First-principles data

Crystal & Symmetry & System & Theory & Remark & Result \\
\hline
rock salt HfN & Fm3̄m, #225 & - & r²SCAN+rVV10 & - & DOS within ~0.4 eV of EF 0.305 states/eV per atom \\
Nb₂W₂S₅Se₃ & P3m1, #156 & Bi_Se (site 2 of 3), 1 in every 9 substituted & GFN1-xTB (tight binding) & - & DOS within ~0.4 eV of EF 0.556 states/eV per atom \\
ZrTi2SnS8 & Pm & - & PBE+D3(BJ) & - & DOS within ~0.4 eV of EF 0.149 states/eV per atom \\
W₄NbMoC₆ & Cm, #8 & - & SCAN & - & DOS within ~0.4 eV of EF 0.275 states/eV per atom \\
hcp Mg & - & - & PBE & doubtful & DOS within ~0.4 eV of EF 0.360 states/eV per atom \\
GeSi₄C₄Sn & R3m, #160 & - & r2SCAN & - & DOS within ~0.4 eV of EF 0.116 states/eV per atom \\
Ga2NP & P3m1 & under -4.5% of biaxial strain in the (0001) plane & PBE & - & DOS within ~0.4 eV of EF 0.102 states/eV per atom \\
Li5Sn2 & R-3m & neutral Sn vacancy, 28-atom cell & r²SCAN+rVV10 & - & DOS within ~0.4 eV of EF 0.214 states/eV per atom \\
Ti₂NbCN₂ & P3m1, #156 & - & revTPSS & - & DOS within ~0.4 eV of EF 0.395 states/eV per atom \\
ThCoGa4 & Cmcm & - & PBEsol & - & DOS within ~0.4 eV of EF 0.418 states/eV per atom \\
TiMoS4 & P-6m2 & Bi substituting for S (next to 3 Ti), 1 in 16 & PBE+D3(BJ) & - & DOS within ~0.4 eV of EF 0.297 states/eV per atom \\
L12 HfRh₃ & - & Hf_Rh⁰, periodic cell with 32 atoms & r2SCAN & - & DOS within ~0.4 eV of EF 0.769 states/eV per atom \\
Hf₂Mo₂CN & Cmmm, #65 & P_N, 1 in every 4 substituted & PBEsol & - & DOS within ~0.4 eV of EF 0.623 states/eV per atom \\
Ca₃Hf₃Al₂C₂ & P4̄m2, #115 & - & r2SCAN & - & DOS within ~0.4 eV of EF 0.323 states/eV per atom \\
Ti₅C₂N₃ & R3̄m, #166 & B_C, 16.7% B-doped & PBE & - & DOS within ~0.4 eV of EF 0.317 states/eV per atom \\
Mo3B & Cmcm & N substituting for B, 1 in 6 & optB88-vdW & - & DOS within ~0.4 eV of EF 0.680 states/eV per atom \\
Cu & Fm3̄m, #225 & Nᵢ⁰, periodic cell with 27 atoms & PBE & - & DOS within ~0.4 eV of EF 0.300 states/eV per atom \\
Zr₂TiPdSi₄ & Pm, #6 & Ga_Si (site 2 of 4), 6.25% Ga-doped & RPBE & - & DOS within ~0.4 eV of EF 0.552 states/eV per atom \\
CaSb2 & P21/m & neutral Sb vacancy (8-fold site), 24-atom cell & r2SCAN & - & DOS within ~0.4 eV of EF 0.256 states/eV per atom \\
SnSi₄C₃Ge₂ & Cm, #8 & - & LDA & - & DOS within ~0.4 eV of EF 0.131 states/eV per atom \\
CoAl7 & P-1 & - & PBEsol & - & DOS within ~0.4 eV of EF 0.451 states/eV per atom \\
Co₃Al₂Fe & P3̄m1, #164 & - & PBEsol & - & DOS within ~0.4 eV of EF 0.453 states/eV per atom; spin polarisation in the vicinity of the Fermi level 14.06 %; max. atomic spin moment ms 2.659 μ_B; E_mix (ref. CoFe and CoAl, both Pm3̄m) -4.628 meV/atom \\
BaAl₅O₉ & P6₃/mmc, #194 & S_O (site 1 of 3), 1 in every 18 substituted & PBE & doubtful & DOS within ~0.4 eV of EF 0.362 states/eV per atom \\
WMo₃N₄ & P3̄m1, #164 & - & PBEsol & - & DOS within ~0.4 eV of EF 0.386 states/eV per atom \\
Au2CuSn3 & Cmc21 & - & PBEsol & - & DOS within ~0.4 eV of EF 0.358 states/eV per atom \\
MgSnAs₂ & R3m, #160 & Te_As (next to 3 Mg and 1 Sn), 1 in every 14 substituted & PBEsol & - & DOS within ~0.4 eV of EF 0.138 states/eV per atom \\
PtSeTe & P3m1, #156 & - & PBE+D3(BJ) & - & DOS within ~0.4 eV of EF 0.330 states/eV per atom \\
TiZr2N3 & P-3m1 & - & optB88-vdW & - & DOS within ~0.4 eV of EF 0.367 states/eV per atom \\
Si₃CGe₂ & P3m1, #156 & v_Ge⁰ (site 1 of 2), periodic cell with 24 atoms & GFN1-xTB (tight binding) & - & DOS within ~0.4 eV of EF 0.230 states/eV per atom \\
Ni₃O₄ & Fd3̄m, #227 & Mn_Ni (4-fold site), 1 in every 12 substituted & PBEsol & doubtful & DOS within ~0.4 eV of EF 0.535 states/eV per atom; cell spin magnetic moment 3.014 μ_B; max. atomic spin moment ms 2.966 μ_B \\
YSe & Immm, #71 & - & WC & - & DOS within ~0.4 eV of EF 0.478 states/eV per atom \\
VNbS₄ & P6̄m2, #187 & Ti_V, 1 in every 4 substituted & PBE+D3(BJ) & - & DOS within ~0.4 eV of EF 0.563 states/eV per atom; spin polarisation in the vicinity of the Fermi level 9.01 %; cell spin magnetic moment 2.975 μ_B; max. atomic spin moment ms 0.869 μ_B \\